Simulation summary

Mn3Fe4Co2Ni (Pmmm) by PBEsol+DMFT → largest lasting moment of a d shell in the paramagnet 1.127 μB, largest instantaneous moment of a d shell 2.350 μB, mass enhancement of the quasiparticles 2.068
Bi2Ge2O7 (C2/m) by SevenNet-l3i5 (machine-learned potential) → energy of formation -1.5 eV per atom
Cd3Sn3WO12 (R3), neutral tin vacancy, 38-atom simulation cell, with respect to the elemental phases by DFT-PBEsol → defect formation energy 10.1 eV
MgPbBr4 (P2/m), sheet, 1 layer by HSE06+D3 → mean distance to the nearest neighbour 2.755 Å, height between the outermost atoms 3.226 Å, lattice constant a 4.069 Å, lattice constant b 7.348 Å
Ag2HgI4 (I-42m), (101) surface, 17.0 Å film by DFT-PBEsol → surface energy 0.1 J/m²
AgCu (P4/mmm), (110) surface, 8.2 Å slab by DFT (r2SCAN) → work function 4.4 eV
Ti4SiCN (Cmc21) by DFT (LDA) → calculated band gap 0.0 eV
6H-BaFeO3 (P63/mmc), rhodium incorporated on the iron sublattice (site 1 of 2), 1 in every 6 substituted by DFT (r2SCAN) → density of states within about 0.4 eV of the Fermi level 0.263 states/eV per atom, spin polarisation near the Fermi level -25.68 %, net spin moment of the cell 19.02 μB, largest spin moment on one atom 3.800 μB
Zr2BTe (P63/mmc), neutral tellurium vacancy, 32-atom simulation cell, with respect to the elemental phases by r²SCAN+SOC → defect formation energy 3.4 eV
InGeO3 (P-31m), (10-10) surface, 18.5 Å film by r²SCAN-L (remark: doubtful: it includes the strain energy of another functional's geometry) → surface energy 1.1 J/m²
Ga5Al2As7 (Imm2), neutral aluminum vacancy, 28-atom simulation cell, with respect to the elemental phases by DFT (LDA) (remark: doubtful: it includes the strain energy of another functional's geometry) → defect formation energy 3.8 eV
SnNi2Se3 (P-3m1), (0001) surface, 15.2 Å slab by r²SCAN-L → density of states within about 0.2 eV of the Fermi level 0.589 states/eV per atom